First-principles data

[r2SCAN+rVV10] initially bare Cu(110), after adsorbing 11.2 I per nm², removal of one surface atom as Cu(g), 0.72 nm² cell (remark: not checked against measurements; a rebuilt layer, which a real surface needn't reach; an upper bound; r2SCAN+rVV10's magnetism here may be an artefact): removal energy (at the easiest site found, with any ligands taken from the surface) = 4.41 eV
[rev-vdW-DF2 on r2SCAN+rVV10 geometries] V/1H-WS2 monolayer with one upper-face S monovacancy (one V atom, no substrate) (remark: not checked against measurements; from below, a trap on the path costs more to leave): barrier to pass through the sheet from where it lands (from above) = 4.04 eV, barrier to pass through the sheet from where it lands (from below) = 2.34 eV
[transition-state theory on rev-vdW-DF2 on r2SCAN+rVV10 geometries] HfAl2O5 glass, one H2O molecule (remark: not checked against measurements; a learned potential made the glass; may hold only below about 10^-1 Pa; for the intact gas, which may also react with the glass; may be too low, as a cell with no path isn't counted; uncertain by an order of magnitude or more; a real film may be far more permeable; in some cells the gas reacts beyond the saddle): log10 of the permeability in mol/(m s Pa) (dilute gas, 25 °C, median over 2 cells) = -48.8
[hybrid DFT (HSE06)] substitutional fluorine impurity (F_O) in an amorphous oxide of In and Ga in the atomic ratio 1:2, O site, original bond lengths Ga–O 1.85 Å, In–O 2.12 Å, In–O 2.19 Å, Ga–O 2.21 Å (remark: a learned potential made the glass; not checked against measurements; one site in one model): reaction energy of filling the O vacancy (negative if favourable) (from ½F2, charge 0 when empty and +1 when filled, Fermi level at the conduction band minimum) = -4.01 eV, reaction energy of filling the O vacancy (negative if favourable) (from ½F2, charge +2 when empty and +1 when filled, Fermi level at the conduction band minimum) = -4.86 eV
[rev-vdW-DF2] single Sn atom on freestanding 1H-phase TaS2 monolayer with two S vacancies on opposite faces at nearest sites (remark: the same calculation in r2SCAN+rVV10 missed its lab check): binding energy (at its deepest site, against the free atom, positive if bound) = 3.93 eV, energy relative to the free atom (at the transition state for passing through) = -1.77 eV, energy relative to bulk Sn (at its deepest site) = -0.63 eV, energy relative to bulk Sn (at the transition state for passing through) = 1.52 eV, energy relative to an adatom on the pristine sheet (at its deepest site) = -0.04 eV, energy relative to an adatom on the pristine sheet (at the transition state for passing through) = 2.11 eV
[PBEsol at r2SCAN's lattice] 4H-silicon carbide (space group P6_3mc, no. 186), C_i–O_i complex, 4H polytype, charge +2, Cs symmetry, local vibrational mode: the highest of 6 found about its light atoms, mainly a stretch of C-C (remark: further local modes may be missing): harmonic wavenumber = 1503 cm-1
[a collision-limit estimate on PBE0-D3(BJ) with Lindemann falloff] gas-phase reaction Si(CH3)3(N(CH3)2) → Si(CH3)3(N(CH2)(CH3)) + H (remark: not checked against measurements): log10 of an upper bound on the rate constant in s⁻¹ (300 °C, in 100 Pa of N2) = -15.7
[hybrid DFT (HSE06)] Ta3N5 (space group Cmcm), Ge on Ta's site, on the 8f site with 6 N neighbours at a mean 2.09 Å (remark: this charge state isn't settled): distance from the Ge atom to its nearest neighbour, N (charge +3) = 1.90 Å, displacement of the Ge atom from the lattice site (charge +3) = 0.29 Å, distance from the Ge atom to its nearest neighbour, N (charge +2) = 1.88 Å, displacement of the Ge atom from the lattice site (charge +2) = 0.30 Å, distance from the Ge atom to its nearest neighbour, N (charge -1) = 1.85 Å, displacement of the Ge atom from the lattice site (charge -1) = 0.14 Å
[ωB97M-V//ωB97X-D3(BJ)] gaseous ZrMeCl2⁻, anion of: dichloro(methyl)zirconium (remark: a ground state's spin is unsure): ground-state spin multiplicity = 1
[LAK on r2SCAN geometries] a-InGaZnO4 (cooling rate 270 K/ps), Ga atom (bonded to 4 O; 3.78 Å from the defect) at an O vacancy holding one H (charge +1; as H on metal; the missing O was bonded to 2 In, 1 Ga and 1 Zn; nearest metals Ga at 1.8 Å, In at 2.2 Å, In at 2.3 Å, Zn at 2.4 Å and In at 3.6 Å) (remark: such values missed their lab check; a learned potential made the glass): quadrupole coupling C_Q of ⁷¹Ga = 12.3 MHz
[r2SCAN+rVV10] a shorted capacitor of wurtzite Al0.67Sc0.33N (0001) between Pt(111) electrodes, 8 cation planes thick, ordered alloy with zigzag chains of the rarer cation, fcc Pt strained to fit the film, abrupt single-domain model, with Al in place of all the outermost cations at its top interface, polarized away from the top interface, at the interface that the polarization points toward (remark: not checked against measurements): areal density of contacts from the film's Al to the electrode's Pt = 7.2 per nm², shortest length of contacts from the film's Al to the electrode's Pt = 2.54 Å, mean length of contacts from the film's Al to the electrode's Pt = 2.54 Å, areal density of contacts from the film's Sc to the electrode's Pt = 14.5 per nm², shortest length of contacts from the film's Sc to the electrode's Pt = 2.69 Å, mean length of contacts from the film's Sc to the electrode's Pt = 3.14 Å
[r2SCAN with semicore states] amorphous In-Ga-Zn oxide (In:Ga:Zn = 5:1:3), O atom (bonded to 1 In and 2 Zn at 1.99 to 2.04 Å), defect-free, quenched sample 2 (remark: such values missed their lab check; a learned potential made the glass): quadrupole coupling C_Q of ¹⁷O = -4.96 MHz
[ωB97M-V//ωB97X-D3(BJ)] gas-phase dissociation GaEt⁺ → Ga + C2H5⁺ (remark: not checked against measurements): dissociation energy at 0 K = 3.01 eV
[TASK on r2SCAN geometries] B-doped Si (Fd-3m, 7.7×10²⁰ cm⁻³, 1.56 at.% substitutional B), neutral dopants in a periodic supercell, undoped r2SCAN lattice parameters, without SOC (remark: not checked against measurements): dopant scattering potential for holes (rms matrix element times cell volume, between states 0.58 Å⁻¹ apart and 0.29 eV from the band edge) = 33 eV Å³
[ωB97M-V/C-PCM//B3LYP-D4 with no outer waters] the aqueous equilibrium [Ir(NH3)3(H2O)3]³⁺ + NH3 ⇌ [Ir(NH3)4(H2O)2]³⁺ + H2O (remark: the same calculation in ωB97M-V/SMD missed its lab check): log10 of the binding constant at 25 °C = 12.4
[PBEsol on HSE06 geometries] quartz (silica) (space group P3_221, no. 154), Cu_i defect, charge 0, spin 1/2, about C2 symmetry, nucleus: O with 2 Si at 1.60 to 1.64 Å, 3.56 Å from the atom with the most spin, mean of 2 alike (remark: this charge is never the stable one): isotropic ¹⁷O hyperfine coupling a = -10.1 MHz, axial ¹⁷O hyperfine coupling b (A∥ = a + 2b) = -1.46 MHz, quadrupole coupling eQVzz/h of ¹⁷O = -5.19 MHz, net spin on the atom (in its Voronoi cell) = 0.011 electrons
[transition-state theory on rev-vdW-DF2//r2SCAN+rVV10] bare Si0.5Ge0.5(100), with buckled dimers (p(2×2)), Si2H6 adsorbed, 1.22 nm² cell, gas at 10 Pa (remark: not checked against measurements; one random arrangement of the alloy): log10 of the equilibrium fractional coverage by the intact molecule, ignoring reactions (250 °C) = -7.1
[DFT (PBEsol)] HfO2 with the monoclinic P21/c structure, Y acceptors on 18.8% of the cation sublattice, O-site vacancies (4.69%) providing charge compensation, no applied stress, one SQS realization with cell contents Hf26Y6O61 (remark: not checked against measurements; the polar phase is strongly distorted): energy relative to the polar Pca21 phase = -14.9 meV per formula unit
[a collision-limit estimate on PBE0-D3(BJ)] gas-phase reaction ReBr6 → ReBr5 + Br (remark: not checked against measurements; spin-orbit coupling is treated only roughly): log10 of an upper bound on the high-pressure rate constant in s⁻¹ (200 °C) = 10.1, log10 of an upper bound on the high-pressure rate constant in s⁻¹ (300 °C) = 11.3, log10 of an upper bound on the high-pressure rate constant in s⁻¹ (400 °C) = 12.1
[RPBE ΔSCF on r2SCAN+rVV10 geometries] O-precovered Ru(0001) (0.25 ML, hcp sites, 2×2), C atom (in C3H9Si; bonded to 3 H and Si; one of 3 alike) of reacted SiMe3Cl (split into C3H9Si (on O) and Cl (on Ru)), coverage = 0.99/nm2 (remark: its lab check passed, but had no case like this; other products may be lower): core-level C 1s binding energy (from the Fermi level, calibrated to one measured line) = 283.95 eV
[optB86b-vdW on r2SCAN geometries] Ta (space group P42/mnm), Ru migration by the interstitial mechanism (remark: not checked against measurements): solution energy at the highest saddle (against bulk Ru) = 3.26 eV
[binary-encounter-Bethe (BEB) theory on Hartree-Fock orbitals with an ωB97M-V threshold] gaseous CuCp(NCMe), name: (acetonitrile)(cyclopentadienyl)copper (remark: not checked against measurements; Hartree-Fock's electronic state may differ from DFT's): peak total electron-impact ionization cross section = 20.4 Å², electron energy at the peak of the ionization cross section = 82 eV
[HSE06-D3(BJ)//r2SCAN+rVV10] non-crystalline Ta2O5 with 4.7 surface OH groups per square nanometer, reaction Mo(CO)6 → Mo(CO)5* + CO, 1.27 nm² of surface per supercell (remark: r2SCAN+rVV10 missed its lab check on barriers; one patch of a glass that a learned potential made; the slab has a lower form): activation barrier (from the adsorbed state) = 1.29 eV, transition-state energy (relative to the separated reactants) = 0.29 eV
[transition-state theory with Eckart tunneling on PBE0-D3(BJ)//ωB97X-D3(BJ) (ωB97X-V for some structures)] the gas-phase reaction Ru(C6H6) + Si(OH)(NH2)3 → RuH(OSi(NH2)3)(C6H6), second reactant: a molecular model of a silanol on nitride; surface modeled: silicon nitride (remark: not checked against measurements; another of the model's groups binds in the highest saddle, which may lie too low; needs a change of spin, so may be far slower; overstated, as the saddle lies below the reactants): log10 of the rate constant in cm³ molecule⁻¹ s⁻¹ (100 °C, singlet path, high-pressure limit) = -9.6, log10 of the rate constant in cm³ molecule⁻¹ s⁻¹ (200 °C, singlet path, high-pressure limit) = -9.6, log10 of the rate constant in cm³ molecule⁻¹ s⁻¹ (300 °C, singlet path, high-pressure limit) = -10.1, log10 of the rate constant in cm³ molecule⁻¹ s⁻¹ (400 °C, singlet path, high-pressure limit) = -10.9
[DFT (r2SCAN)] Mg-doped antipolar orthorhombic Pbca HfO2 with 9.38% Mg on the cation sites and 4.69% charge-compensating O vacancies on the O sites, no applied stress, one SQS realization with cell contents Hf29Mg3O61 (remark: not checked against measurements): energy relative to the polar Pca21 phase = -12.4 meV per formula unit
[HSE06 on r2SCAN geometries] Bi-doped Si (Fd-3m, 3.9×10²⁰ cm⁻³, 0.781 at.% substitutional Bi), neutral dopants in a periodic supercell, undoped r2SCAN lattice parameters, without SOC (remark: not checked against measurements): number of free electrons per dopant = 1, computed band gap of the undoped host = 1.143 eV
[DFT (r2SCAN)] orthorhombic ZrGe2 (zirconium digermanide) (space group Cmcm, no. 63), at the r2SCAN equilibrium geometry, lattice constants ordered c < a < b: mean Fermi velocity = 6.41 ×10⁵ m/s
[DFT (PBEsol)] perovskite BaZrO3, (001) film at 0% biaxial strain, space group C2/m, pseudocubic axes a ≤ b, single domain at 0 K and fixed strain (remark: not checked against measurements; its symmetry isn't settled): mean static permittivity = 56.8, static permittivity normal to the film = 52.5, static permittivity along a = 58.7, static permittivity along b = 59.3, static permittivity along c = 52.5
[DD-PBE0] O interstitial in amorphous Ga2O3, at a site where it relaxes in charge state 0 to a peroxide ion, with O–Ga bonds of 1.88 and 2.08 Å on one O and 1.88 and 2.01 Å on the other (remark: a learned potential made the glass; not checked against measurements, and a related check on crystals missed; a single hole may be bound too weakly; one site in one model; a lower form of another sort isn't counted): effective correlation energy U = -0.82 eV
[r2SCAN+rVV10] perovskite BaTiO3 with 2 Ba replaced by Ca in a supercell of 8 formula units, single SQS, zero stress, space group P4mm, pseudocubic axes a ≤ b ≤ c (remark: this method missed its lab check; the perovskite cell's tilts and polarity may come from its cation order; the cell is polar, so this may be a frozen ferroelectric's response): soft-mode frequency along a = 52 cm-1, soft-mode frequency along b = 52 cm-1, soft-mode frequency along c = 171 cm-1, soft-mode share of the ionic permittivity along a = 0.99, soft-mode share of the ionic permittivity along b = 0.99, soft-mode share of the ionic permittivity along c = 0.38
[ωB97X-D3(BJ)] gas-phase silylation TS for NbCl5 + SiHCl3 → Nb(SiCl3)Cl4 + HCl, along the singlet reaction coordinate: magnitude of the imaginary frequency = 386 cm-1, Nb-Cl distance (additional bond between the two reactants) = 3.05 Å, Nb-Cl Mayer bond order (additional bond between the two reactants) = 0.23, Nb-H distance (additional bond between the two reactants) = 2.10 Å, Nb-H Mayer bond order (additional bond between the two reactants) = 0.14, total Hirshfeld charge on the first reactant's atoms = -0.04 e
[r2SCAN ΔSCF on HSE06 geometries] amorphous HfO2 on amorphous In3GaZn2O8, O atom (bonded to 4 Hf at 2.09 to 2.51 Å; 1.9 Å into the amorphous HfO2 from the interface) in a stack (remark: atoms' shifts narrowly missed their lab check; one small model of the interface; includes this model's interface dipole): core-level O 1s binding-energy shift (relative to the mean line inside the amorphous In3GaZn2O8) = -0.04 eV